{"formula": "Al2CCoTa3", "sg": "Fd-3m, cubic", "xc": "r2SCAN", "plasma frequency ωp [eV]": 2.4, "square root of the mean-square Fermi velocity [×10⁶ m/s]": 0.30, "spin-summed density of states at the Fermi energy [per eV per atom]": 0.34, "Eliashberg coupling constant λ": 0.27, "electron–phonon transport coupling constant λtr": 0.28, "phonon energy at 50% of the integrated transport EPC strength λtr [meV]": 17}
{"formula": "Ta2MoRh", "sg": "Fm-3m", "xc": "PBEsol with spin–orbit coupling", "plasma frequency ωp [eV]": 5.1, "square root of the mean-square Fermi velocity [×10⁶ m/s]": 0.42, "spin-summed density of states at the Fermi energy [per eV per atom]": 0.88, "Eliashberg coupling constant λ": 0.80, "electron–phonon transport coupling constant λtr": 0.82, "phonon energy at 50% of the integrated transport EPC strength λtr [meV]": 13}
{"formula": "N6Nb5", "sg": "P63/mcm, hexagonal", "xc": "r2SCAN", "plasma frequency ωp [eV]": 2.8, "square root of the mean-square Fermi velocity [×10⁶ m/s]": 0.28, "electron–phonon coupling-weighted log-average phonon energy ħω_log [meV]": 26, "Allen–Dynes root-mean-square phonon frequency ω2 [meV]": 37, "electron-phonon coupling constant λ times mean square phonon energy [meV²]": 1600, "λ-weighted median phonon energy [meV]": 22}
{"formula": "α-ditantalum carbide", "xc": "PBEsol with spin–orbit coupling", "plasma frequency ωp [eV]": 2.5, "square root of the mean-square Fermi velocity [×10⁶ m/s]": 0.40, "spin-summed density of states at the Fermi energy [per eV per atom]": 0.21, "Eliashberg coupling constant λ": 0.16, "electron–phonon transport coupling constant λtr": 0.17, "phonon energy at 50% of the integrated transport EPC strength λtr [meV]": 19}
{"formula": "D019 Ti3In", "sg": "P63/mmc", "xc": "r2SCAN", "plasma frequency ωp [eV]": 2.2, "square root of the mean-square Fermi velocity [×10⁶ m/s]": 0.23, "electron–phonon coupling-weighted log-average phonon energy ħω_log [meV]": 19, "Allen–Dynes root-mean-square phonon frequency ω2 [meV]": 22, "electron-phonon coupling constant λ times mean square phonon energy [meV²]": 150, "λ-weighted median phonon energy [meV]": 21}
{"formula": "Mg2PtSi", "sg": "P63/mmc", "xc": "r2SCAN", "a-axis plasma energy [eV]": 5.4, "c-axis plasma frequency [eV]": 2.4}
{"formula": "GaGe3Zr2", "sg": "Amm2, orthorhombic", "xc": "r2SCAN", "a-axis plasma energy [eV]": 3.5, "plasma frequency along the b axis [eV]": 5.0, "c-axis plasma frequency [eV]": 2.9}
{"formula": "Al3CZr5", "sg": "P63/mcm, hexagonal", "xc": "r2SCAN", "a-axis plasma energy [eV]": 2.0, "c-axis plasma frequency [eV]": 5.3}
{"formula": "InLaPd2", "sg": "P63/mmc, hexagonal", "xc": "r2SCAN", "a-axis plasma energy [eV]": 5.3, "c-axis plasma frequency [eV]": 3.5}
{"formula": "AuIrSn2", "sg": "P-3m1, trigonal", "xc": "PBEsol with spin–orbit coupling", "plasma frequency ωp [eV]": 6.2, "square root of the mean-square Fermi velocity [×10⁶ m/s]": 0.85, "spin-summed density of states at the Fermi energy [per eV per atom]": 0.41, "Eliashberg coupling constant λ": 0.47, "electron–phonon transport coupling constant λtr": 0.47, "phonon energy at 50% of the integrated transport EPC strength λtr [meV]": 7.8}
{"formula": "Al2LaPd2", "sg": "P4/nmm, tetragonal", "xc": "r2SCAN", "a-axis plasma energy [eV]": 4.9, "c-axis plasma frequency [eV]": 2.7}
{"formula": "CoPPd", "sg": "P4/nmm, tetragonal", "xc": "r2SCAN", "plasma frequency ωp [eV]": 2.5, "square root of the mean-square Fermi velocity [×10⁶ m/s]": 0.37, "electron–phonon coupling-weighted log-average phonon energy ħω_log [meV]": 17, "Allen–Dynes root-mean-square phonon frequency ω2 [meV]": 26, "electron-phonon coupling constant λ times mean square phonon energy [meV²]": 86, "λ-weighted median phonon energy [meV]": 17}
{"formula": "Ag3O", "sg": "P-31m, trigonal", "xc": "r2SCAN", "plasma frequency ωp [eV]": 1.8, "square root of the mean-square Fermi velocity [×10⁶ m/s]": 0.35, "electron–phonon coupling-weighted log-average phonon energy ħω_log [meV]": 16, "Allen–Dynes root-mean-square phonon frequency ω2 [meV]": 25, "electron-phonon coupling constant λ times mean square phonon energy [meV²]": 88, "λ-weighted median phonon energy [meV]": 14}
{"formula": "Sb4Sc5Te", "sg": "I4/m, tetragonal", "xc": "PBEsol with spin–orbit coupling", "plasma frequency ωp [eV]": 3.4, "square root of the mean-square Fermi velocity [×10⁶ m/s]": 0.62, "electron–phonon coupling-weighted log-average phonon energy ħω_log [meV]": 18, "Allen–Dynes root-mean-square phonon frequency ω2 [meV]": 21, "electron-phonon coupling constant λ times mean square phonon energy [meV²]": 72, "λ-weighted median phonon energy [meV]": 24}
{"formula": "Zr3O", "sg": "R-3c", "xc": "r2SCAN", "plasma frequency ωp [eV]": 2.1, "square root of the mean-square Fermi velocity [×10⁶ m/s]": 0.31, "electron–phonon coupling-weighted log-average phonon energy ħω_log [meV]": 18, "Allen–Dynes root-mean-square phonon frequency ω2 [meV]": 23, "electron-phonon coupling constant λ times mean square phonon energy [meV²]": 120, "λ-weighted median phonon energy [meV]": 19}
{"formula": "YCo2B2", "sg": "I4/mmm", "xc": "r2SCAN", "plasma frequency ωp [eV]": 4.3, "square root of the mean-square Fermi velocity [×10⁶ m/s]": 0.54, "electron–phonon coupling-weighted log-average phonon energy ħω_log [meV]": 33, "Allen–Dynes root-mean-square phonon frequency ω2 [meV]": 43, "electron-phonon coupling constant λ times mean square phonon energy [meV²]": 420, "λ-weighted median phonon energy [meV]": 31}